Computed values

ordered BiSbSe0.5Te2.5 (C2/m, monoclinic), atomically thin sheet, 1-layer
functional: rev-vdW-DF2
electron affinity (EA): 4.67 eV

GeMoSi (I4mm, tetragonal), (110)-oriented surface, film 9.3 angstroms in thickness
functional: DFT-PBE
mean nearest-neighbor separation: 2.569 angstrom
film thickness measured between the outermost atomic centers: 7.179 angstrom
minimum interatomic distance: 2.517 angstrom

C2CrTi (R-3m, rhombohedral), neutral Cr vacancy, pure-element reservoirs, 28-atom supercell
functional: SevenNet-l3i5 (machine-learned potential)
E_form: 4.06 eV

K2PtC2 (P-3m1), (11-20) surface, 10.2 Å film
functional: HSE06@PBE
computed band gap: 1.43 eV